orthorhombic Ho(SeO3)Cl in Pnma; r2SCAN meta-GGA (remark: without LO-TO splitting); highest-frequency Γ mode without LO–TO splitting: 879 cm^-1
trigonal CoU2O6 in P321, at T = 600 K; r2SCAN+U; upper cut-off frequency enclosing 50% of the integrated spectral thermal conductivity κ(ω) for 100 nm grains: 51 cm^-1; upper cut-off frequency enclosing 90% of the integrated spectral thermal conductivity κ(ω) for 100 nm grains: 136 cm^-1
monoclinic BaC2 in C2/c, electrons as charge carriers; HSE06 + SOC; Seebeck coefficient (1e+18 cm⁻³ doping, 600 K): -521 uV/K; Seebeck coefficient (1e+19 cm⁻³ doping, 600 K): -325 uV/K; Seebeck coefficient (1e+20 cm⁻³ doping, 600 K): -144 uV/K
orthorhombic Cr3C2, at T = 300 K; r2SCAN meta-GGA (remark: metallic, and in good metals electrons carry most of the heat; the lattice part leaves out scattering by electrons, so may be too high); phonon thermal conductivity: 16 W/m-K; lattice thermal conductivity κ_pure of isotopically pure material: 16 W/m-K; lattice thermal conductivity including grain-boundary scattering (100 nm grains): 11 W/m-K; lattice component of thermal diffusivity: 4.6 mm²/s; constant-volume heat capacity: 3.50 MJ/(m³ K); heat-capacity-weighted anharmonic linewidth-to-frequency ratio in percent: 0.96 [experimental value: thermal conductivity = 19 W/(m K)]